Calculated properties

Calculations on intermetallic SrYIn2 (P4/mmm) with r²SCAN yield a bulk elastic modulus of 43 GPa.
With r²SCAN, we obtain for NiTiVS4 (nickel titanium vanadium sulfide) (Cm) a bulk elastic modulus of 82 GPa.
Calculations on SrCa2LaTe4 (strontium calcium lanthanum telluride) (P2/m) with r2SCAN+rVV10 yield a bulk elastic modulus of 44 GPa.
Calculations on intermetallic YMg2Rh3 (P-3m1) with r²SCAN yield a bulk elastic modulus of 121 GPa.